[PBEsol ΔSCF on r2SCAN+rVV10 geometries] pristine TiN(100), surface Ti atom (bonded to 5 N, and to N of the adsorbate; level with the adsorbate-free surface's top heavy atom; one of 3 alike) beside adsorbed atomic N, coverage = 0.86/nm2 (remark: its lab check passed, but had no case like this; a bond of the surface opens): core-level Ti 2p3/2 binding-energy shift (relative to the substrate's own line) = 0.12 eV
[HSE06 ΔSCF on r2SCAN+rVV10 geometries] clean anatase TiO2(101) surface, surface Ti atom (bonded to 5 O, and to Cl of the adsorbate; 0.4 Å below the adsorbate-free surface's top heavy atom) beside reacted SiMe3Cl (split into C3H9Si (on O) and Cl (on Ti)), coverage = 0.86/nm2 (remark: its lab check passed, but had no case like this; other products may be lower; less sure for a transition metal in a compound): core-level Ti 2p3/2 binding-energy shift (relative to the substrate's own line) = -0.16 eV
[PBEsol ΔSCF on r2SCAN+rVV10 geometries] bare C54-TiSi2(001), surface Ti atom (bonded to 8 Si, and to F of the adsorbate; 0.1 Å above the adsorbate-free surface's top heavy atom; one of 2 alike) beside intact adsorbed BF3, coverage 0.64 per nm² (remark: its lab check passed, but had no case like this; the thin slab distorts; the surface is metastable, as it has a lower form): core-level Ti 2p3/2 binding-energy shift (relative to the substrate's own line) = 0.72 eV